Simulation summary

Task: estimate the B3LYP-D4/C-PCM with no outer waters result for [In(SO4)(OH)(H2O)4]⁰(aq) (octahedral, singlet, ligand bound by 1 sulfuryl O; ligand, in any protonation state: sulfate).
Answer: bond length from In to the ligand's sulfuryl O 2.157 Å, In–O(hydroxide) bond distance 2.048 angstrom, length of the shortest In–OH₂ bond 2.254 angstrom and maximum In–O(water) bond length 2.270 angstrom

Task: estimate the B3LYP-D4/C-PCM with no outer waters result for the monocation [In(SO4)(H2O)5]⁺ in water solution (octahedral, singlet, ligand bound by 1 sulfuryl O; ligand, in any protonation state: sulfate).
Answer: bond length from In to the ligand's sulfuryl O 2.134 Å, length of the shortest In–OH₂ bond 2.201 angstrom and maximum In–O(water) bond length 2.214 angstrom